Simulation summary

Ba2VNbO6 (barium vanadium niobium oxide) (No. 123) was studied in DFT (PBE), where its density of states within about 0.2 eV of the Fermi energy equals 0.287 states/eV per atom and its near-EF spin polarization equals 46.17 %.

Within DFT (PBE), C4NbSi3 (No. 115) is found to have a density of states within about 0.2 eV of the Fermi energy of 0.351 states/eV per atom.

Within DFT (PBE), TiP-type zirconium monoarsenide is found to have a density of states within about 0.2 eV of the Fermi energy of 0.306 states/eV per atom.

TiAlAs (titanium aluminum arsenide) (No. 43) was studied in MS2, where its density of states within about 0.2 eV of the Fermi energy equals 0.332 states/eV per atom.